## vapor-phase ligand metathesis of GeH4 with Al(C2H5)3 giving GeH3CH2CH3 and AlH(C2H5)2
ωB97X-D3(BJ) results
r(Ge–H) of the reacting bond in the first reactant: 1.53 Å
Mayer's bond order for the reacting germanium-hydrogen bond in the first-listed reactant: 0.96
Ge partial charge in the first reactant (Hirshfeld scheme): 0.24 e
r(Al-C) for the reacting bond of reactant 2: 1.96 Å
Al–C Mayer bond order in the second reactant (reacting bond): 1.03
q_Hirshfeld(Al) in reactant 2: 0.57 e